First-principles data

When a (001)-oriented film of LuSn₂ (around 8 Å in thickness) is calculated with LDA+U, the work function Φ is 4.20 eV.
We ran mBEEF on a (001)-oriented film of AuTa₄ (thickness ≈ 11 Å, indexed as {110} in the underlying cubic cell, Mo substituted for the outermost Ta) and found that its work function Φ is 4.42 eV.
We ran PBEsol on the (0001) surface of Fe6ZrGe4 (R-3m) (13.1 Å film) (remark: not the ground state) and found that its work function Φ is 4.99 eV.
We ran r2SCAN on the trigonal Al₂CuHf₂Ni₃(11-20) surface (P3m1) (8.2 Å slab) and found that its work function Φ is 4.38 eV.
When the orthorhombic Mg₂NiRhSb₂(0 1 0) surface (Ibam) (18.6 Å slab) is calculated with HSE06, the work function Φ is 4.01 eV.
When the orthorhombic C₂UW(1 0 0) surface (Pnma) (11.2 Å slab) is calculated with HSE06, the work function Φ is 3.87 eV.
We ran r2SCAN on a sheet of NbGeTe4 and found that its work function Φ is 4.54 eV.
When the orthorhombic Ge₂W(0 0 1) surface (Pnma) (17.1 Å slab) is calculated with BEEF-vdW, the work function Φ is 4.29 eV.
When the rhombohedral AlC₂Nb(11-20) surface (R-3m) (9.3 Å slab) is calculated with LDA, the work function Φ is 4.65 eV.
When the (010) surface of La5NS4 (R-3m) (7.9 Å film) is calculated with HSE06, the work function Φ is 2.04 eV.
When the tetragonal Au₄Ti(1 0 0) surface (I4/m) (12.9 Å slab) is calculated with HSE06, the work function Φ is 5.02 eV.
We ran HSE06 on the (11-20) surface of Al2PAs (R-3m) (9.0 Å film) and found that its work function Φ is 4.73 eV.
We ran LDA on the monoclinic Ag₃Al₅(0 1 0) surface (Cm) (5.8 Å slab) and found that its work function Φ is 4.45 eV.
We ran HSEsol on the rhombohedral Se₃Sn₂(0001) surface (R-3c) (9.7 Å slab) (remark: doubtful: this k-mesh is coarse for a metal) and found that its work function Φ is 4.83 eV.
When the tetragonal La₃Zn₂(1 1 0) surface (I4/mmm) (7.9 Å slab) is calculated with PBEsol, the work function Φ is 3.05 eV.
When the tetragonal Mg₄Zr₅(1 0 0) surface (I4/mmm) (14.1 Å slab) is calculated with LDA, the work function Φ is 3.53 eV.
When the tetragonal CuNb₆Ni(1 0 0) surface (I4/mmm) (4.6 Å slab) is calculated with PBEsol, the work function Φ is 4.46 eV.
We ran PBEsol on the monoclinic Nb₄S₂Se₂Ta(0 0 1) surface (C2/m) (6.9 Å slab) and found that its work function Φ is 3.61 eV.
When the rhombohedral AlPtY₄Zn₂(11-20) surface (R-3m) (12.4 Å slab) is calculated with r2SCAN+SOC, the work function Φ is 3.60 eV.
We ran SG4 on the (110) surface of YbAu2 (I4/mmm) (5.2 Å film) and found that its work function Φ is 3.30 eV.
We ran WC on the hexagonal Au₃Cu(0001) surface (P6₃/mmc) (11.7 Å slab) and found that its work function Φ is 5.21 eV.
We ran r2SCAN on a (100) film of Hf2TaSi2 (about 14 Å thick (on the ordered crystal's own axes)) and found that its work function Φ is 3.99 eV.
When the tetragonal SbSc₅Te₄(0 0 1) surface (I4/m) (8.7 Å slab) is calculated with TASK, the work function Φ is 2.65 eV.
We ran HSE06 on the tetragonal HfRu₄Zr₅(1 1 0) surface (P4/mmm) (6.9 Å slab) and found that its work function Φ is 4.19 eV.
When the rhombohedral AgRu(11-20) surface (R-3m) (8.1 Å slab) is calculated with r2SCAN, the work function Φ is 4.26 eV.
We ran r2SCAN+SOC on the tetragonal Pt₅TiV₄(1 1 0) surface (P4/mmm) (7.6 Å slab) and found that its work function Φ is 4.66 eV.
We ran HSE06 on the (100) surface of Ag4Cu3 (C2/m) (9.4 Å film) and found that its work function Φ is 4.30 eV.
We ran HISS+SOC on the tetragonal GaRh₂Ta(1 1 0) surface (P4/mmm) (6.1 Å slab) and found that its work function Φ is 4.57 eV.
We ran HSE06 on a (001)-oriented film of NiRuSi (ca. 10 Å thick, in the ordered crystal's own setting, outermost Ni sites occupied by Pd) and found that its work function Φ is 4.60 eV.
We ran BLYP on the hexagonal AlCoHf(10-10) surface (P-62m) (5.9 Å slab) and found that its work function Φ is 3.28 eV.
When the (100) surface of CaRu2As2 (I4/mmm) (6.2 Å film) is calculated with MGGAC, the work function Φ is 4.18 eV.
When the (110) surface of Nb2WMo (P4/mmm) (9.0 Å film) is calculated with HSE06, the work function Φ is 4.64 eV.